* BaK₂Pt₂ (space group Ibam): GGA-PBE heat of formation -0.16 eV/atom
* Ag₃F₁₀Li₂Ni₂ (space group I4/mmm): r2SCAN+U heat of formation -2.02 eV/atom
* MnN₅Ti₄ (space group P4/nmm): r²SCAN heat of formation -1.66 eV/atom
* As₃Ca₂Cu₃Li₂ (space group P6₃/mmc): r2SCAN+rVV10 heat of formation -0.81 eV/atom
* Rb4Tl4SrO5 (space group I4/mmm): r2SCAN+rVV10 heat of formation -1.20 eV/atom
* NaBSe2 (space group C2/m): r²SCAN heat of formation -0.63 eV/atom
* AuLi₂Pt (space group Fm3̄m): r2SCAN+rVV10 heat of formation -0.49 eV/atom
* As₂CaCeO₈ (space group I4̄m2): r²SCAN heat of formation -2.40 eV/atom